Computed values

orthorhombic LaRu2GeN (Cmcm) / DFT (r2SCAN) / bare Drude plasma energy: 3.41 eV / lowest bare plasma energy over all polarisations: 2.70 eV / lowest plasmon energy: 9.24 eV / percentage of solar radiation absorbed by an opaque slab: 45 % / visible light transmittance of a 10 nm film: 22 % / bandwidth of hyperbolic dispersion: 0.00 eV